Relaxed structures from a DFT study of the reaction SiHCl3* → SiHCl2* + Cl* on Ni/Si-terminated NiSi(111) precovered with 6.9 Cl per nm²

They can include metastable forms and reference structures, such as a clean host or a free molecule. Learned potentials proposed many of the starting structures, and made any amorphous part.

A slab (Cl8Ni42Si48), relaxed in rev-vdW-DF2 with the first 51 atoms held:
98
Lattice="12.2077 0 0 -3.6401 9.4845 0 0 0 27.5" pbc="T T F"
Si 10.925 0.632 6
Si 5.643 3.794 6
Si 0.36 6.955 6
Ni 10.224 2.833 6.214
Ni 4.942 5.995 6.214
Ni -0.341 9.156 6.214
Si 5.426 0.475 6.349
Si 0.144 3.637 6.349
Si 7.069 6.798 6.349
Si 1.746 1.488 6.425
Si 8.671 4.65 6.425
Si 3.389 7.811 6.425
Ni 3.874 2.291 6.56
Ni -1.409 5.453 6.56
Ni 5.516 8.614 6.56
Si 8.455 1.331 6.774
Si 3.172 4.492 6.774
Si -2.11 7.654 6.774
Ni 6.365 2.25 7.511
Ni 1.083 5.412 7.511
Ni 8.008 8.573 7.511
Ni -0.119 1.743 7.78
Ni 6.806 4.905 7.78
Ni 1.523 8.066 7.78
Si 9.998 2.662 8.517
Si 4.716 5.824 8.517
Si -0.567 8.985 8.517
Ni 2.372 1.702 8.731
Ni 9.297 4.863 8.731
Ni 4.015 8.025 8.731
Si 6.102 0.357 8.942
Si 4.499 2.505 8.866
Si 0.82 3.518 8.942
Si -0.783 5.667 8.866
Si 7.745 6.68 8.942
Si 6.142 8.828 8.866
Ni 8.229 1.16 9.077
Ni 2.947 4.321 9.077
Ni -2.336 7.483 9.077
Si 0.603 0.2 9.291
Si 7.528 3.361 9.291
Si 2.246 6.522 9.291
Ni 10.721 1.119 10.028
Ni 5.438 4.28 10.028
Ni 0.156 7.441 10.028
Ni 4.236 0.612 10.296
Ni -1.046 3.773 10.296
Ni 5.879 6.934 10.296
Si 2.147 1.531 11.033
Si 9.072 4.692 11.033
Si 3.789 7.854 11.033
Ni 6.718 0.603 11.232
Ni 1.439 3.762 11.233
Ni 8.367 6.916 11.22
Si 8.86 1.38 11.422
Si 5.155 2.405 11.396
Si 3.569 4.55 11.415
Si -0.134 5.562 11.404
Si -1.713 7.712 11.408
Si 6.81 8.718 11.413
Ni 0.387 0.055 11.589
Ni 7.32 3.219 11.611
Ni 2.027 6.37 11.58
Si -0.322 2.248 11.774
Si 6.605 5.406 11.772
Si 1.315 8.563 11.767
Ni 9.741 3.154 12.654
Ni 3.299 2.618 12.846
Ni -1.99 5.786 12.847
Ni 4.425 6.252 12.778
Ni 4.924 8.899 12.813
Ni -0.868 9.426 12.756
Si 6.556 0.279 13.563
Ni 5.756 2.465 13.56
Si 1.301 3.494 13.572
Ni 0.457 5.646 13.576
Si 8.243 6.7 13.575
Ni 7.354 8.842 13.609
Ni -0.498 1.868 13.931
Ni 6.518 4.995 13.926
Ni 1.138 8.173 13.913
Si 9.505 1.162 13.986
Si 2.53 6.293 14.005
Si -2.757 9.418 14.001
Si 7.864 2.949 14.074
Si 4.301 4.25 14.135
Si -1.05 7.411 14.175
Si 4.2 0.96 14.269
Si -1.092 4.124 14.259
Si 5.859 7.261 14.271
Cl 0.682 1.056 15.879
Cl 7.598 4.166 15.888
Cl 2.279 7.368 15.901
Cl 3.915 4.325 16.205
Cl -1.439 7.415 16.248
Cl 4.055 0.978 16.337
Cl -1.291 4.045 16.33
Cl 5.696 7.484 16.333
